DFT results

SrCaPd in P21/c
functional: DFT-r2SCAN
volume: 31.8 Å³ per atom

tetragonal RuNb4Ta4 in I4/mmm, #139
functional: Eliashberg theory (on r2SCAN's linear response, with PBEsol's spin-orbit correction)
ξ0 (clean limit): 55.9 nm
product λ⟨ω²⟩ of EPC constant and mean square phonon frequency in r2SCAN, with any SOC correction: 249 meV²
logarithmic average phonon frequency ω_log in r2SCAN, including any spin-orbit correction: 14.2 meV

tetragonal BeZnTe2 in P-4m2, #115
functional: r2SCANh, of the electrons alone, at long wavelengths
Δn: 0.016
refractive index n: 2.654

Nd4Al2O9 in P21/c
functional: r2SCAN+rVV10
remark: 4f moments left out
magnetic moment: 0.00 Bohr magnetons per atom

orthorhombic CdAgF3 in Pnma, #62
functional: r2SCAN+rVV10
volume: 14.4 Å³ per atom

α-Ta2C in P-3m1, #164
functional: DFT-r2SCAN
D_calc: 14.99 g/cm³
E_coh: 8.54 eV per atom
density of states at the Fermi level: 0.21 per eV per atom
measured: density 15.1 g/cm³ (298 K); Ta2C (hexagonal): cohesive energy 8.58 eV per atom (atomization energy from thermochemical data at 298 K)

rhombohedral WMn3O6 in R-3, #148
functional: r2SCAN+U
r2SCAN+U BTE phonon MFP at 50% thermal conductivity accumulation at 300 K: 15.9 nm
four-phonon scattering fraction for heat-carrying modes at 300 K from the Boltzmann transport equation with r2SCAN+U: 10.0 %

cubic WV3 in Fm-3m, #225
functional: r2SCAN, with independent particles
365 nm k value of the film: 3.21
film RI at 365 nm: 3.58

Nb5Ge3B in P63/mcm
functional: r2SCAN, Reuss's bound at 300 K
bulk modulus (Reuss bound) at 300 K calculated with r²SCAN: 191.2 GPa

(11-2) monoclinic ZnLaGe2 surface in P21/m, #11
functional: DFT-r2SCAN
surface formation energy: 0.67 J/m^2

Mg4Se3S in R3m, (11-23) surface
functional: DFT-r2SCAN
surface formation energy: 0.71 J/m^2

monoclinic RhNiLa2O6 in P21/c, #14
functional: DFT-r2SCAN
compression modulus: 167 GPa

Sc11Nb3O24 in P1, (12-1) surface
functional: DFT-r2SCAN
surface formation energy: 1.14 J/m^2

tetragonal GaInAg2S4 in I-4, #82
functional: r2SCANh
static εr: 8.8

orthorhombic Pt3MgO6 in Cmmm, #65
functional: DFT-r2SCAN
shear modulus of elasticity: 78.3 GPa
E: 209 GPa

triclinic Ce7La4O20 in P-1, #2
functional: DFT-r2SCAN
shear modulus of elasticity: 64 GPa
E: 170 GPa

BaNi4O8 in R-3m
functional: r2SCAN+U
magnetic moment: 0.00 Bohr magnetons per atom

wurtzite GaAs
functional: DFT-r2SCAN
lattice contribution to the thermal conductivity along a at 300 K (Boltzmann transport, r2SCAN functional): 38.52 W/m·K
κph(300 K) parallel to b from the Peierls–Boltzmann equation at the r²SCAN level: 38.52 W/m·K
c-axis κ_lat at 300 K from first-principles Boltzmann transport (r²SCAN): 36.54 W/m·K
Λ50 at 300 K (phonon BTE, r2SCAN): 144.0 nm
κL (avg., isotopically pure, 300 K, r2SCAN-BTE): 38.71 W/m·K
relative weight of four-phonon processes in the scattering of heat-conducting phonons at 300 K (r2SCAN Boltzmann transport): 10.0 %
measured: GaAs (F-43m): thermal conductivity 0.46 W/(cm K) (300 K), thermal conductivity 46 W/(m K) (typical value)

rhombohedral SnIn2ZnO6 in R3, #146
functional: G0W0 with the Wannier-Mott model (from r2SCAN)
remark: with the binding by the Wannier-Mott model
calculated G0W0+BSE optical gap: 3.19 eV

monoclinic La2LiSbO6 in P21/c, #14
functional: Boltzmann equation in r2SCAN
proportion of κL due to wave-like phonon tunnelling at 300 K (Boltzmann equation, r2SCAN): 13.79 %
κL anisotropy (max/min) at 300 K from the r²SCAN phonon BTE: 1.50
300 K lattice thermal conductivity (LTC) in the lowest-κ direction from r2SCAN Boltzmann transport calculations: 2.05 W/m·K
mean fractional phonon linewidth at T = 300 K from r²SCAN Boltzmann transport calculations: 3.74 %
lattice thermal conductivity (κxx + κyy + κzz)/3 at 300 K in r2SCAN: 2.6 W/m·K

orthorhombic Nb6CaO16 in Amm2, #38
functional: r2SCANh
optical permittivity ε_opt: 5.28
frequency of the lowest-lying optic mode at the zone centre: -175 cm-1
highest Γ-point phonon frequency including LO–TO splitting: 969 cm-1

cubic Fe12Re17 in I-43m, #217
functional: DFT-r2SCAN
shear modulus of elasticity: 77 GPa
E: 213 GPa

(121) orthorhombic Cd4Er surface in Imma, #74
functional: DFT-r2SCAN
work function Φ: 3.82 eV

NaIn(CO3)2 in R-3
functional: an optimally tuned hybrid (PBE-based)
optimally tuned αSR: 33.1 %
⟨r²⟩ − ⟨r⟩² of the Wannier function used for tuning: 1.90 Å²